DFT-r2SCAN gives the (100) surface of CoSbS [Pbca] (ending in SbS over Co, from the bulk band edges) an E<sub>vac</sub> − E<sub>CBM</sub> of 4.40 eV.
DFT-r2SCAN gives the (001) facet of monoclinic calcium pyroniobate [P2<sub>1</sub>] (outermost layer CaO, subsurface O, from the bulk band edges) an E<sub>vac</sub> − E<sub>CBM</sub> of 2.95 eV.
DFT-r2SCAN gives the (010) facet of monoclinic sodium ruthenium oxide Na<sub>2</sub>RuO<sub>3</sub> [C2/c] (outermost layer a half-occupied layer of Na<sub>2</sub>Ru<sub>2</sub>, subsurface 2 O, from the bulk band edges) an E<sub>vac</sub> − E<sub>CBM</sub> of 2.78 eV.
DFT-HSE06 gives the (010) facet of monoclinic O<sub>9</sub>P<sub>2</sub>Se<sub>2</sub> [Cc] (outermost layer O (out of SeO<sub>2</sub>), subsurface SeO (out of SeO<sub>2</sub>) and PO, from the bulk band edges) an E<sub>vac</sub> − E<sub>CBM</sub> of 5.03 eV.
DFT-HSE06 gives the (100) facet of foordite (tin niobate) (outermost layer a half-occupied layer of Sn, subsurface O, from the bulk band edges) an E<sub>vac</sub> − E<sub>CBM</sub> of 3.00 eV.
r²SCAN+U gives the (110) surface of Fe(BF4)F [C2/c] (ending in F over BF, from the bulk band edges) an E<sub>vac</sub> − E<sub>CBM</sub> of 3.71 eV.
DFT-HSE06 gives the (21-30) facet of hexagonal silver aluminate [P6<sub>3</sub>/mmc] (outermost layer AgO<sub>2</sub>, subsurface 2 Al, from the bulk band edges) an E<sub>vac</sub> − E<sub>CBM</sub> of 3.08 eV.
DFT-HSE06 gives the (10-14) facet of rhombohedral cobalt carbonate [R-3c] (outermost layer O, subsurface CoCO, from the bulk band edges) an E<sub>vac</sub> − E<sub>CBM</sub> of 3.12 eV.